Crystal  Symmetry  Case  Theory  Result
(001) monoclinic TiVN surface  P21/c  slab thickness = 8.6 Å  r²SCAN  avg. NN distance r_NN 1.958 Å; slab thickness between the outermost nuclei 7.353 Å; min. internuclear distance 1.856 Å
monoclinic Ba2AuS3  C2/m  Bi substitutional on Au, 1 out of 5  HSE  mean density of states in a window of roughly ±0.4 eV centred on E_F 0.093 states/eV per atom